compound; method; remark; log10(k∞/s⁻¹) at 200 °C; log10(k∞/s⁻¹) at 300 °C; log10(k∞/s⁻¹) at 400 °C
the gas-phase reaction Ti(C5Me5)Et3 → Ti(C5Me5)HEt2 + C2H4; transition-state theory on PBE0-D3(BJ); not checked against measurements; -3.4; -0.5; 1.5
gas-phase reaction Sn(OEt)2 → Sn(OH)(OEt) + C2H4; transition-state theory on ωB97M(2)//PBE0-D3(BJ); not checked against measurements; -15.5; -10.4; -6.8
gas-phase reaction Si(NMe2)3(O2CH) → SiH(NMe2)3 + CO2; transition-state theory on CCSD(T)//PBE0-D3(BJ); not checked against measurements; -13.0; -8.5; -5.3
gas-phase reaction BMe2(OiPr) → BMe2(OH) + propene; transition-state theory on ωB97M(2)//PBE0-D3(BJ); not checked against measurements; -14.9; -9.8; -6.3
gas-phase reaction Bi(OEt)3 → BiH(OEt)2 + MeCHO; transition-state theory on CCSD(T)//PBE0-D3(BJ); not checked against measurements; -5.2; -2.0; 0.2
the gas-phase reaction Ti(C5Me5)(OMe)3 → Ti(C5Me5)H(OMe)2 + HCHO; transition-state theory on ωB97M-V//PBE0-D3(BJ); not checked against measurements; -13.2; -8.6; -5.4
gas-phase reaction P(OiPr)3 → PH(OiPr)2 + Me2CO; transition-state theory on ωB97M-V//PBE0-D3(BJ); not checked against measurements; -15.5; -10.4; -6.9
gas-phase reaction Ga(OtBu) → Ga(OH) + Me2C=CH2; transition-state theory on PBE0-D3(BJ); not checked against measurements; -14.2; -9.4; -5.9
gas-phase reaction TaF4(OiPr) → TaHF4 + Me2CO; transition-state theory on ωB97M-V; "not checked against measurements; the saddle lies below the separated products"; -5.4; -2.3; -0.1
gas-phase reaction BH2(SMe) → BH + MeSH; transition-state theory on r2SCAN-D4//PBE0-D3(BJ); "not checked against measurements; the saddle lies below the separated products; the program warned about an electronic state"; -35.4; -26.2; -19.7
the gas-phase reaction As(OiPr)3 → As(OH)(OiPr)2 + propene; transition-state theory on ωB97M(2)//PBE0-D3(BJ); not checked against measurements; -13.4; -8.6; -5.2
the gas-phase reaction Hf(NHMe)(OMe)3 → HfH(OMe)3 + HN=CH2; transition-state theory on CCSD(T)//PBE0-D3(BJ); "not checked against measurements; the saddle lies below the separated products"; -8.2; -4.5; -2.0